compound & space group & functional & remark & result \\
\hline
Ca2PtAg & Fm-3m & r²SCAN & - & average Bader charge of Ca 1.36 e; average Bader charge of Pt -1.81 e; average Bader charge of Ag -0.91 e \\
Ba$_2$Pd$_3$AgGe$_4$ & P-4m2 & r²SCAN & metallic, and in good metals electrons carry most of the heat & B/G 2.68; longitudinal acoustic velocity 3.91 km s⁻¹; transverse elastic wave velocity v$_t$ 1.95 km s⁻¹; v$_m$ 2.19 km s⁻¹; Debye temperature 235 K; lower limit of lattice thermal conductivity 0.56 W/mK \\